First-principles data

crystal, space group, theory, result
SrPdV2O8, "P-3m1, trigonal", r2SCAN meta-GGA, average Bader volume of Sr 17.5 Å³; average Bader volume of Pd 10.7 Å³; average Bader volume of V 7.8 Å³; average Bader volume of O 16.1 Å³
HfRuPtZn, "F-43m, cubic", r2SCAN meta-GGA, rigidity modulus 88.0 GPa; modulus of elasticity in tension 231 GPa; Poisson's ratio (μ) 0.31; density 14.5 g cm⁻³; bulk modulus 207 GPa; universal anisotropy index (5G_V/GR + KV/KR − 6) 0.29
NbIr8, "I4/mmm, tetragonal", r2SCAN meta-GGA, wavelength of the reflectance dip 540 nm; dip reflectance 65 %
Rb4ZnSi2O7, "P-1, triclinic", r2SCAN meta-GGA, ΔE(VB1–VB2) 0.42 eV
V6CoAu, "Pm-3, cubic", r2SCAN meta-GGA, stiffness matrix element C11 352 GPa; stiffness matrix element C12 88.1 GPa; stiffness matrix element C44 76.8 GPa
TlMgGaF6, "Imma, orthorhombic", r2SCAN+SOC, valence-band spin-splitting energy 0.00 meV; spin-splitting parameter α of the valence band 0.00 eV Å; spin-orbit-induced spin splitting in the conduction band 0.00 meV; CB spin-splitting coefficient α 0.00 eV Å
La2Ag3, "Fdd2, orthorhombic", r2SCAN meta-GGA, plasma energy ħω_p 2.17 eV; rms electron group velocity at EF 2.07 ×10⁵ m/s; resistivity–mean free path product (ρλ) 23.5 ×10⁻¹⁶ Ω m²; lowest plasma frequency ωp 1.99 eV; largest principal plasma frequency 2.47 eV; ρλ product along the best axis 19.1 ×10⁻¹⁶ Ω m²
KCdCo2Cl8, P-1, r2SCAN+U+rVV10 shifted to the HSE06 gap, long-wavelength index of refraction 3.24; high-frequency dielectric constant ε∞ 10.5; real refractive index (589 nm) 1.64; Δn (long-wavelength limit) 2.483; birefringence at a wavelength of 589 nm 0.258; energy at which direct absorption first reaches 1 per micrometre 0.42 eV